Y4ZnTe3 (Cmmm, #65)
functional: r²SCAN
phonon energy ħω below which 50% of the resistivity ρ(77 K) arises: 12 meV

Pt2CuAl (P4/mmm, #123)
functional: PBEsol with spin–orbit coupling
phonon energy ħω below which 50% of the resistivity ρ(77 K) arises: 9.1 meV

La5Ru3Al2 (I213, #199)
functional: r²SCAN
phonon energy ħω below which 50% of the resistivity ρ(77 K) arises: 8.3 meV

MoNiP2 (P63/mmc, #194)
functional: r²SCAN
phonon energy ħω below which 50% of the resistivity ρ(77 K) arises: 18 meV

Cu3AsS4 (P-43m, #215)
functional: r²SCAN
phonon energy ħω below which 50% of the resistivity ρ(77 K) arises: 12 meV

NdCuSb2 (P4/nmm, #129)
functional: r²SCAN
phonon energy ħω below which 50% of the resistivity ρ(77 K) arises: 12 meV

Ti2GaC MAX phase (P63/mmc)
functional: r²SCAN
phonon energy ħω below which 50% of the resistivity ρ(77 K) arises: 13 meV

V2CP MAX phase
functional: r²SCAN
phonon energy ħω below which 50% of the resistivity ρ(77 K) arises: 28 meV